SCAN+rVV10 gives orthorhombic Ba2Cr4As4N (space group No. 47) (FM spin arrangement) (remark: doubtful: it includes the strain energy of another functional's geometry) an energy of formation of -0.7 eV per atom.
LDA predicts that orthorhombic CaMg3La2Pt4 (space group No. 21) has an energy of formation of -0.8 eV per atom.
OFR2 gives orthorhombic U2CoPtSn (space group No. 26) (remark: doubtful: it includes the strain energy of another functional's geometry) an energy of formation of -0.4 eV per atom.
SOGGA predicts that tetragonal MgBi2O6 (space group No. 113) has an energy of formation of -1.2 eV per atom.
r2SCAN predicts that trigonal PdPt6Au2In3 (space group No. 156) (remark: doubtful: it includes the strain energy of another functional's geometry) has an energy of formation of -0.3 eV per atom.
rMS-RPBEl predicts that monoclinic C4H7N3Se2 (space group No. 14) (remark: doubtful: it includes the strain energy of another functional's geometry) has an energy of formation of 0.1 eV per atom.
r2SCAN predicts that trigonal Co2Cu7Sn3 (space group No. 156) (remark: doubtful: it includes the strain energy of another functional's geometry) has an energy of formation of 0.1 eV per atom.
rMS-RPBEl gives trigonal TiVS2Se2 (space group No. 164) (remark: doubtful: it includes the strain energy of another functional's geometry) an energy of formation of -0.9 eV per atom.
MACE-MPA-0 (machine-learned potential) predicts that tetragonal Na4SO5 (space group No. 79) has an energy of formation of -1.6 eV per atom.
optB88-vdW predicts that rhombohedral CaTl2Se2O8 (space group No. 166) (remark: doubtful: it includes the strain energy of another functional's geometry) has an energy of formation of -1.3 eV per atom.
PET-OMat-S (machine-learned potential) predicts that rhombohedral ordered Al0.2In0.8Sb0.6As0.4 (space group No. 160) has an energy of formation of -0.2 eV per atom.
r2SCAN predicts that hexagonal Mg4ScAlO7 (space group No. 194) has an energy of formation of -3.2 eV per atom.
MACE-MPA-0 (machine-learned potential) predicts that trigonal YbZn2P2 (space group No. 164) has an energy of formation of -0.8 eV per atom.
r2SCAN+rVV10 gives Hf3Zr3Ge2Si (space group P-62m) (remark: doubtful: it includes the strain energy of another functional's geometry) an energy of formation of -0.7 eV per atom.
rev-vdW-DF2 predicts that monoclinic Ti2ReSSe5 (space group No. 8) has an energy of formation of -0.8 eV per atom.
GAM gives tetragonal CuCd2ScTe4 (space group No. 121) an energy of formation of -0.4 eV per atom.
WC gives orthorhombic Y2Ir2Co (space group No. 71) an energy of formation of -0.6 eV per atom.
HSE06 gives monoclinic Ag3AlS4 (space group No. 7) (remark: doubtful: it includes the strain energy of another functional's geometry) an energy of formation of -0.3 eV per atom.
vdW-DF-cx gives tetragonal Y2Ni5Si2 (space group No. 123) an energy of formation of -0.6 eV per atom.
r2SCAN gives Hf2SnO (space group Cc) an energy of formation of -1.4 eV per atom.
LDA predicts that cubic Mg6TiO8 (space group No. 225) (remark: doubtful: it includes the strain energy of another functional's geometry) has an energy of formation of -3.1 eV per atom.
rev-vdW-DF2 predicts that monoclinic HfZr2TaSe8 (space group No. 10) has an energy of formation of -1.2 eV per atom.
PBEsol predicts that orthorhombic VMoPt14 (space group No. 44) has an energy of formation of -0.1 eV per atom.
PBEsol gives hexagonal ScAuNiGa (space group No. 186) an energy of formation of -0.7 eV per atom.
RPA@r2SCAN gives orthorhombic CHN an energy of formation of 0.3 eV per atom.
OFR2 gives Y2Cu2Te (space group P-6m2) an energy of formation of -0.8 eV per atom.
PET-OMat-S (machine-learned potential) gives hexagonal Mg3La3Pt2Zn (space group No. 189) an energy of formation of -0.7 eV per atom.
HSE06 gives cubic Ti3SiO (space group No. 221) (remark: doubtful: it includes the strain energy of another functional's geometry) an energy of formation of -1.2 eV per atom.
vdW-DF predicts that HfSn2Te6 (space group C2/m) (remark: doubtful: it includes the strain energy of another functional's geometry) has an energy of formation of -0.3 eV per atom.
r2SCAN gives cubic PbNbO3 (space group No. 221) an energy of formation of -2.2 eV per atom.
mBEEF predicts that cubic MgIn2Se4 (space group No. 227) (remark: doubtful: it includes the strain energy of another functional's geometry) has an energy of formation of -0.8 eV per atom.
HSE06 gives tetragonal V8Cr (space group No. 139) (remark: doubtful: it includes the strain energy of another functional's geometry) an energy of formation of 0.1 eV per atom.